First-principles data

tetragonal Mo3W2Ta (P4/mmm), Sn substitutional on Ta, 1 out of 4 by PBEsol -> density of states within about 0.4 eV of the Fermi level 0.552 states/eV per atom
CaAg2Ga2 (I4/mmm), Cd substituting for Ga, 1 in 18 by HSE06 -> density of states within about 0.4 eV of the Fermi level 0.419 states/eV per atom